First-principles data

| Crystal | Space group | Functional | Result | experiment |
|---|---|---|---|---|
| Gd3CuSnS7 | P63 | r2SCAN | shear modulus of elasticity 29.5 GPa; Young's modulus (Y) 76.2 GPa; lateral contraction ratio ν 0.29; density 5.57 g/cc; bulk modulus (K) 60.6 GPa; A^U 0.61 | density 5.69 g/cm³ (hexagonal, calculated from X-ray cell) |
| double perovskite RuHoBa2O6 | - | r2SCAN | energy separation to the next valence band of the same spin 0.28 eV | - |